1. YbPS4 [I41/acd]: DFT (r2SCAN) mean Bader charge (Yb) 1.87 e, mean Bader charge (P) 1.71 e, mean Bader charge (S) -0.90 e
2. SrNi3 [Pmmn]: DFT (r2SCAN) mean Bader charge (Sr) 1.33 e, mean Bader charge (Ni) -0.44 e
3. TiCoZn2 [Pmmn]: DFT (r2SCAN) mean Bader charge (Ti) 1.31 e, mean Bader charge (Co) -0.67 e, mean Bader charge (Zn) -0.32 e
4. BaSrZn3 [Cmcm]: r2SCAN+rVV10 mean Bader charge (Ba) 0.97 e, mean Bader charge (Sr) 1.35 e, mean Bader charge (Zn) -0.77 e